DFT results

DFT-r2SCAN predicts that Ca3Rh2Ga4 (C2/m, monoclinic) has a shortest Rh–Ga bond length of 2.44 angstrom, a shortest Ca–Rh bond length of 3.08 angstrom and a shortest Ca–Ga bond length of 3.11 angstrom.
DFT-r2SCAN predicts that Mg2Ir5CuB2 (P4/mbm) has a DOS at the Fermi level (SOC included) of 0.46 per eV per atom and an atomization energy per atom with SOC of 5.56 eV atom⁻¹.